Simulation summary

DFT (LDA) predicts that HfZrAuAg (P4mm) has a near-Fermi-level density of states (DOS, window half-width ≈ 0.4 eV) of 0.527 states/eV per atom.
SOGGA11 predicts that cesium incorporated on the barium sublattice in BaCuSi (P213) (1 out of 8) has a near-Fermi-level density of states (DOS, window half-width ≈ 0.4 eV) of 0.539 states/eV per atom.
r²SCAN+rVV10 gives chlorine incorporated on the oxygen sublattice in Ba2TiMoO6 (I4/mmm) (1 out of 18) a near-Fermi-level density of states (DOS, window half-width ≈ 0.4 eV) of 0.393 states/eV per atom.
DFT (LDA) predicts that arsenic incorporated on the selenium sublattice (site 2 of 3) in ZrMoSe3Te (P3m1) (1 out of 12) has a near-Fermi-level density of states (DOS, window half-width ≈ 0.4 eV) of 0.538 states/eV per atom.
DFT (r2SCAN) predicts that niobium incorporated on the tantalum sublattice in TiTaGe (I4/mmm) (1 out of 10) has a near-Fermi-level density of states (DOS, window half-width ≈ 0.4 eV) of 0.571 states/eV per atom.
GAM predicts that Se substituting for S (next to 3 W) in a sheet of TaW2SnS8 (1 in 32) has a near-Fermi-level density of states (DOS, window half-width ≈ 0.4 eV) of 0.285 states/eV per atom.
SCAN+rVV10 gives a neutral Si interstitial in Si6C (R3m) (42-atom cell) a near-Fermi-level density of states (DOS, window half-width ≈ 0.4 eV) of 0.121 states/eV per atom.
DFT (LDA) gives silver incorporated on the lead sublattice in Ca5Pb3 (P63/mcm) (1 out of 12) a near-Fermi-level density of states (DOS, window half-width ≈ 0.4 eV) of 0.589 states/eV per atom.
DFT (LDA) gives Na substituting for Zr in L12 ZrRh3 (Pm-3m) (1 in 8) a near-Fermi-level density of states (DOS, window half-width ≈ 0.4 eV) of 0.969 states/eV per atom.
DFT (PBEsol) gives Y3ZnN (100) (Cmcm) (7.0-Å-thick slab) a near-Fermi-level density of states (DOS, window half-width ≈ 0.4 eV) of 0.728 states/eV per atom.
DFT (r2SCAN) gives Mo2Co3RhCu2 (C222) a near-Fermi-level density of states (DOS, window half-width ≈ 0.4 eV) of 0.667 states/eV per atom, a VRH shear modulus G of 103.4 GPa, an isotropic Young's modulus in the Voigt–Reuss–Hill (VRH) scheme of 273.8 GPa, an energy of mixing ΔE_mix (reference states: MoRh2Cu and MoCo2Cu, both in space group I4/mmm) of 21.32 meV/atom, a Poisson's ratio ν_H in the Hill approximation of 0.324 and a v_L (polycrystal) of 6.229 km s⁻¹.
DFT (r2SCAN) predicts that Na2MnSnO4 (P2/m) has a near-Fermi-level density of states (DOS, window half-width ≈ 0.4 eV) of 0.076 states/eV per atom, a spin polarisation near the Fermi level of 95.79 % and a largest local magnetic moment (spin contribution) of 4.384 μB.
DFT (PBEsol) gives a neutral vanadium vacancy defect in Nb6VPt (I4/mmm) (calculated in a cell of 32 atoms) a near-Fermi-level density of states (DOS, window half-width ≈ 0.4 eV) of 0.972 states/eV per atom.
DFT (r2SCAN) gives a neutral As vacancy (site 4 of 5) in Ga3Al3NAs5 (Pm) (24-atom cell) a near-Fermi-level density of states (DOS, window half-width ≈ 0.4 eV) of 0.102 states/eV per atom.
r²SCAN+rVV10 gives CrFe2GaC (P4/mmm) a near-Fermi-level density of states (DOS, window half-width ≈ 0.4 eV) of 0.670 states/eV per atom, a spin polarisation near the Fermi level of -30.33 % and a largest local magnetic moment (spin contribution) of 2.198 μB.
hybrid DFT (HSE06) predicts that a neutral palladium vacancy defect (next to 8 Pd and 4 Ti) in Ti2Pd5 (P-1) (calculated in a cell of 28 atoms) has a near-Fermi-level density of states (DOS, window half-width ≈ 0.4 eV) of 0.509 states/eV per atom.
DFT (LDA) gives Al substituting for Ge (next to 2 Ge and 2 Sn) in Sn3Ge5 (P-4m2) (1 in 20) a near-Fermi-level density of states (DOS, window half-width ≈ 0.4 eV) of 0.137 states/eV per atom.
DFT (PBEsol) predicts that aluminum incorporated on the germanium sublattice (next to 1 Si and 3 Sn) in Sn7Ge2Si5 (R3m) (1 out of 6) has a near-Fermi-level density of states (DOS, window half-width ≈ 0.4 eV) of 0.129 states/eV per atom.
DFT (r2SCAN) predicts that Sr2Ir3Rh (R-3m) has a near-Fermi-level density of states (DOS, window half-width ≈ 0.4 eV) of 0.898 states/eV per atom.
MS1 gives gallium incorporated on the titanium sublattice in Ti3Se4 (P63/m) (x_Ga = 5.56%) a near-Fermi-level density of states (DOS, window half-width ≈ 0.4 eV) of 0.599 states/eV per atom.
OFR2 predicts that gallium incorporated on the silicon sublattice (site 2 of 3) in TiNbNi2Si4 (P4mm) (1 out of 16) has a near-Fermi-level density of states (DOS, window half-width ≈ 0.4 eV) of 0.643 states/eV per atom.
DFT (r2SCAN) gives Al substituting for In in InB4P5 (Imm2) (1 in 5) a near-Fermi-level density of states (DOS, window half-width ≈ 0.4 eV) of 0.038 states/eV per atom.
DFT (LDA) gives platinum incorporated on the nickel sublattice (next to 12 Ni) in CoNi7 (Fm-3m) (1 out of 28) a near-Fermi-level density of states (DOS, window half-width ≈ 0.4 eV) of 1.422 states/eV per atom, a spin polarisation near the Fermi level of -63.40 %, a net spin magnetic moment per cell of 24.05 μB and a largest local magnetic moment (spin contribution) of 1.722 μB.
HSE12s predicts that Y2PdGa (P4/mmm) has a near-Fermi-level density of states (DOS, window half-width ≈ 0.4 eV) of 0.484 states/eV per atom.
optB88-vdW gives SbAs3Te3 (Cm) a near-Fermi-level density of states (DOS, window half-width ≈ 0.4 eV) of 0.166 states/eV per atom.
hybrid DFT (HSE06) gives LaMnAl3 (R-3m) a near-Fermi-level density of states (DOS, window half-width ≈ 0.4 eV) of 0.245 states/eV per atom.
HSE03 gives Sb substituting for Sn (site 1 of 3) in Sn3Ge6Si (Cm) (1 in 9) a near-Fermi-level density of states (DOS, window half-width ≈ 0.4 eV) of 0.183 states/eV per atom.
DFT (PBEsol) gives neutral tungsten on the zinc site in WPd6Zn (P4/mmm) (calculated in a cell of 32 atoms) a near-Fermi-level density of states (DOS, window half-width ≈ 0.4 eV) of 0.739 states/eV per atom.
DFT (r2SCAN) predicts that Y5BSe4 (I4/m) has a near-Fermi-level density of states (DOS, window half-width ≈ 0.4 eV) of 0.328 states/eV per atom.
DFT (r2SCAN) predicts that hafnium incorporated on the niobium sublattice in NbCoAl (I4mm) (1 out of 9) has a near-Fermi-level density of states (DOS, window half-width ≈ 0.4 eV) of 0.632 states/eV per atom, a spin polarisation near the Fermi level of -14.77 %, a net spin magnetic moment per cell of 11.56 μB and a largest local magnetic moment (spin contribution) of 1.293 μB.
DFT (PBEsol) gives silicon incorporated on the germanium sublattice in SrLaAuGe (F-43m) (1 out of 8) a near-Fermi-level density of states (DOS, window half-width ≈ 0.4 eV) of 0.351 states/eV per atom.
AM05 gives a neutral Au interstitial in Au12AgZn3 (P4/mmm) (32-atom cell) (remark: doubtful) a near-Fermi-level density of states (DOS, window half-width ≈ 0.4 eV) of 0.259 states/eV per atom.